First-principles data

With transition-state theory on r2SCAN+rVV10, we obtain for the reaction Si-H + H2S → Si-SH + H2 of one molecule with one Si-H bond in hydrogenated amorphous silicon (a-Si:H) containing 10% hydrogen (H12Si108 supercell) (at one typical 1.5 Å bond, attacked Si bonded to 1 H and 3 Si, leaving H bonded to 1 Si) (remark: not checked against measurements; a learned potential made the glass; other bonds change too; some cells of the glass have a lower form; no tunnelling or back reaction) a common logarithm of the rate per bond in s⁻¹ at sorption equilibrium with 1 bar of gas at 400 °C of -9.1 and a common logarithm of the rate per bond in s⁻¹ at sorption equilibrium with 1 bar of gas at 900 °C of -2.8.
With transition-state theory on r2SCAN+rVV10, we obtain for the reaction Si-O + NH3 → Si-NH2 + H-O of one molecule with one Si-O bond in non-crystalline Zn2SiO4 (at one typical 1.63 Å bond of the attacked SiO4 unit, leaving O shared by 1 Si and 2 Zn, its other bonds at 124° and 129° to this one) (remark: not checked against measurements; a learned potential made the glass; other bonds change too; the search is unsure in glasses with a metal; the attacked bond doesn't fully break; counted from a lower form of the glass; no tunnelling or back reaction) a common logarithm of the rate per bond in s⁻¹ at sorption equilibrium with 1 bar of gas at 400 °C of -9.8 and a common logarithm of the rate per bond in s⁻¹ at sorption equilibrium with 1 bar of gas at 900 °C of -3.6.
Calculations on the reaction Al-O + H2 → Al-H + H-O of one molecule with one Al-O bond in amorphous LaAlO3 (at one 1.81 Å bond picked as typical, with the attacked Al bonded to 5 O, and the leaving O to 2 Al and 1 La at angles of 114° and 125° to the bond) with transition-state theory on r2SCAN+rVV10 (remark: not checked against measurements; a learned potential made the glass; other bonds change too; the search is unsure in glasses with a metal; the attacked bond doesn't fully break; no tunnelling or back reaction) yield a common logarithm of the rate per bond in s⁻¹ at sorption equilibrium with 1 bar of gas at 400 °C of -12.6 and a common logarithm of the rate per bond in s⁻¹ at sorption equilibrium with 1 bar of gas at 900 °C of -4.5.
Calculations on the reaction Na-O + NH3 → Na-NH2 + H-O of one molecule with one Na-O bond in amorphous Na2Si2O5 (at one 2.28 Å bond picked as typical, with the attacked Na bonded to 5 O, and the leaving O to 1 Si and 3 Na at angles of 86°, 99° and 134° to the bond) with transition-state theory on r2SCAN+rVV10 (remark: not checked against measurements; a learned potential made the glass; other bonds change too; the search is unsure in glasses with a metal; includes a lasting rearrangement of the glass; no tunnelling or back reaction) yield a common logarithm of the rate per bond in s⁻¹ at sorption equilibrium with 1 bar of gas at 400 °C of -7.3 and a common logarithm of the rate per bond in s⁻¹ at sorption equilibrium with 1 bar of gas at 900 °C of -1.6.
Calculations on the reaction Ge-Se + H2 → Ge-H + H-Se of one molecule with one Ge-Se bond in amorphous GeSe (at one 2.52 Å bond picked as typical, with the attacked Ge bonded to 3 Se, and the leaving Se to 2 Ge at an angle of 109° to the bond) with transition-state theory on r2SCAN+rVV10 (remark: not checked against measurements; a learned potential made the glass; may be several orders of magnitude too high; the attacked bond doesn't fully break; includes a lasting rearrangement of the glass; no tunnelling or back reaction) yield a common logarithm of the rate per bond in s⁻¹ at sorption equilibrium with 1 bar of gas at 25 °C of -20.7.